1. reactant complex of the gas-phase ligand exchange Ni(acac)2 + SiH2I2 → Ni(acac)I + SiH2IOC(CH3)(CHC(CH3)(O)), triplet; acac: acetylacetonate: PBE0-D3(BJ)//ωB97X-D3(BJ) (ωB97X-V for some structures) (remark: not checked against measurements; a ground state's spin is unsure) enthalpy change from the free reactants at 298 K -32.4 kJ mol⁻¹
2. C (Fd-3m), complex of substitutional Ge and substitutional O, charge -1, spin 1/2, about C1 symmetry, nucleus: C with 4 C at 1.52 to 1.55 Å, 2.29 Å from the atom with the most spin: HSE06 isotropic HFCC for ¹³C 57.4 MHz, dipolar ¹³C hyperfine coupling constant T (A∥ = a_iso + 2T) 4.99 MHz, net unpaired spin inside the atomic Voronoi polyhedron 0.046 electrons, s-projected spin magnetization within the atom's PAW sphere 0.008 electrons, spin-up minus spin-down p occupation in the atom's PAW sphere 0.023 electrons
3. HfZrO4 (Pc), Ga on Hf's site next to a vacancy of O, on the O site with 2 Hf + 1 Zr neighbours at a mean 2.11 Å, net spin 1 μB at charge -2 and 0 μB at charge -3: HSE06 (remark: it has rearranged away from the named sites; such energies were too low in their lab check) E_opt (vertical), electron photoionization to the conduction band from charge -3 1.31 eV
4. monoclinic (P21/c) ZrO2 with Y on 12.5% of the cation sites and compensating vacancies on 3.12% of the O sites, clamped to the polar phase's (001) plane at 0% biaxial strain, in its own lowest orientation, one quasi-random Zr28Y4O62 cell: HSE06 on r2SCAN+rVV10 geometries (remark: not checked against measurements; a more distorted form of the stress-free polar phase is lower) energy of the highest filled state with respect to the polar Pca2_1 film's, with the anions as the alignment reference -0.09 eV, E_CBM − E_CBM(polar Pca21 film), aligned at the anions 0.03 eV
5. pristine (010) facet of β-phase Ga₂O₃, F atom (in F5W; bonded to W, and to Ga of the surface; F-W 2.28 Å, F-surface Ga 1.84 Å) of reacted WF6 (split into F5W (on Ga and O) and F (on Ga)), coverage 0.73 per nm²: PBEsol ΔSCF on r2SCAN+rVV10 geometries (remark: its lab check passed, but had no case like this; the surface is metastable, as it has a lower form; other products may be lower) E_B(F 1s) (adsorbate-free surface E_vac = 0, calibrated to one experimental line) 690.84 eV
6. α-cristobalite SiO₂ (101) with silanol number α_OH = 4.9 nm⁻² (single silanols), surface O atom (bonded to H and Si, and to In of the adsorbate; donating an H bond to O; 0.1 Å below the adsorbate-free surface's top heavy atom) beside the adsorbed product of the step O-InCl2* + Sb(SiMe3)3 → O-InCl(Sb(SiMe3)2)* + SiMe3Cl (earlier: InCl3 monomer binds at O-H and loses Cl as HCl), coverage 0.61 per nm²: HSE06 ΔSCF on r2SCAN+rVV10 geometries (remark: its lab check passed, but had no case like this; the product may have lower forms; less sure, as electrons probably drifted into a level that the hole pulls down) E_B(O 1s) (adsorbate-free surface E_vac = 0, calibrated to one experimental line) 539.15 eV, O 1s BE shift from the substrate signal 1.19 eV
7. Ge(111), with one H on each top Ge atom, etch step (*Ge)Ge(OH)3 + H(g) → *Ge• + GeH(OH)3(g) (H• breaking the last Ge-Ge back bond), 1.25 nm² cell: RPBE//r2SCAN+rVV10 (remark: not checked against measurements) energy change of reaction, separated reactants to products after desorption -1.40 eV, reaction energy from the separated reactants to the adsorbed products, before desorption -1.21 eV, product desorption energy -0.18 eV
8. Si2N2O (Cmc21), F on O's site, net spin 0 μB at charge +1 and 1 μB at charge 0: HISS (remark: one charge is never the lowest (negative U); from an extrapolated curve; such values missed their lab check) relaxation energy in charge state 0, from the equilibrium geometry of charge state +1 3.25 eV